Simulation summary

## single iridium adatom on suspended monolayer ZrS2 (1T polytype) without defects
r2SCAN+rVV10 results
remark: not checked against measurements; may not be converged
barrier to pass through the sheet from where it lands: 2.03 eV

## Au single atom + V_Se(top) in free-standing 1H-WSe2 monolayer
HSE06+rVV10 on r2SCAN+rVV10 geometries results
remark: not checked against measurements
barrier to pass through the sheet from where it lands (from above): 5.89 eV
barrier to pass through the sheet from where it lands (from below): 3.54 eV

## one Bi atom on a perfect, vacancy-free 1H-MoTe2 ML sheet (freestanding)
RPBE on r2SCAN+rVV10 geometries results
remark: not checked against measurements; assumes that the spin changes freely
barrier to pass through the sheet from where it lands: 1.50 eV

## single Cd atom on a freestanding h-BN monolayer with a tetravacancy made by removing one boron atom and its three nearest neighbours
HSE06+rVV10 on r2SCAN+rVV10 geometries results
remark: not checked against measurements
barrier to pass through the sheet from where it lands: 2.47 eV

## Ru single atom + V_S(top) in free-standing 1H-MoS2 monolayer
HSE06+rVV10 on r2SCAN+rVV10 geometries results
remark: not checked against measurements; assumes that the spin changes freely
barrier to pass through the sheet from where it lands (from above): 4.29 eV
barrier to pass through the sheet from where it lands (from below): 2.17 eV

## one Ir atom on a perfect, vacancy-free 1H-MoSe2 ML sheet (freestanding)
r2SCAN+rVV10 results
remark: not checked against measurements
barrier to pass through the sheet from where it lands: 1.09 eV
barrier to pass through the sheet from its deepest site: 1.16 eV

## one ruthenium atom on an unsupported 1T-SnS2 monolayer with two sulfur vacancies, one on each side, at the closest possible distance
rev-vdW-DF2 on r2SCAN+rVV10 geometries results
remark: not checked against measurements
barrier to pass through the sheet from where it lands: 1.45 eV

## single K atom on a freestanding h-BN monolayer with a tetravacancy made by removing one boron atom and its three nearest neighbours
rev-vdW-DF2 on r2SCAN+rVV10 geometries results
remark: not checked against measurements
barrier to pass through the sheet from where it lands: 2.65 eV